Calculated properties

rhombohedral PbSi4C5 (R3m, #160)
functional: PBE
remark: doubtful: the gap is so narrow that the bands may be inverted
hole mass (harmonic mean over directions): 0.623 m_e

Na2LiGa3S3Se3 (P31c)
functional: SevenNet-l3i5 (machine-learned potential)
transverse speed of sound in a polycrystal: 1.612 km/s
elastic Debye temperature: 199.6 K